A Zn atom (bonded to 4 O; 3.81 Å from the defect) at an O vacancy (charge +2; the missing O was bonded to 2 In and 1 Zn; nearest metals Zn at 2.0 Å, In at 2.5 Å, In at 2.6 Å, Zn at 2.8 Å and Zn at 3.0 Å) in non-crystalline InGaZnO<sub>4</sub> formed by cooling at 270 kelvin per picosecond was studied in LAK on r2SCAN geometries (remark: such values missed their lab check; a learned potential made the glass; includes a lasting rearrangement of the glass), where its quadrupole coupling C_Q of ⁶⁷Zn equals 29.9 MHz.